First-principles data

SevenNet-0 (machine-learned potential) run on tetragonal VMo4Ir5 in P4/mmm, (101) facet, slab thickness = 10.8 Å finished: γ_surf = 2.8 J/m2
DFT (PBEsol) run on hexagonal SrPt3Al2 in P6/mmm finished: DOS near EF (about ±0.4 eV) = 0.306 states/eV per atom
HSE06 hybrid DFT run on tetragonal MoRu2Ni in P4/mmm, neutral Mo-on-Ni antisite defect, 32-atom simulation cell finished: DOS near EF (about ±0.4 eV) = 0.508 states/eV per atom
HSE06 hybrid DFT run on tetragonal Ir2PtNiAl4 in P4mm, (110) facet, slab thickness = 6.2 Å finished: calculated bandgap = 0.0 eV
r2SCAN+D3(BJ) run on orthorhombic ordered Hf0.5Ti0.5NbO4 in Cmm2, (100) facet, slab thickness = 10.1 Å finished: work function Φ = 4.2 eV
HSE06 hybrid DFT run on Ta5Cu in C2/m, (110) surface, 12.8 Å film finished: work function Φ = 3.8 eV
r2SCAN meta-GGA run on Cd2SeTe in P4/nmm, (100) surface, 4.2 Å film finished: mean distance to the closest neighbouring atom = 2.687 Å, slab thickness between the outermost nuclei = 2.812 Å, shortest interatomic distance d_min = 2.604 Å
DFT (PBEsol) run on orthorhombic Ca2Ir2Ni in Immm, (100) facet, slab thickness = 6.5 Å (remark: doubtful) finished: DOS near EF (about ±0.2 eV) = 1.039 states/eV per atom
r2SCAN+rVV10 run on Mo2O2ICl7 in P1 (remark: doubtful) finished: harmonic average of the effective mass of holes over crystal directions = 3.041 m_0
DFT (PBEsol) run on Ga8P7As in Cm, neutral P vacancy (site 7 of 7), 32-atom cell (remark: doubtful: it relaxed to a cell whose proportions differ from the given one's by over 8%) finished: calculated energy of the lowest unoccupied state relative to the highest occupied state = 0.000 eV
r2SCAN meta-GGA run on hexagonal ScZrCu4Ga2 in P-6m2, (11-20) facet, slab thickness = 6.2 Å finished: work function Φ = 4.5 eV
HSE06 hybrid DFT run on Ta3CSe3, neutral vacancy on the C sublattice in a sheet, 28-atom cell, chemical potentials of the pure elements (remark: doubtful: it includes the strain energy of another functional's geometry) finished: formation enthalpy = 2.2 eV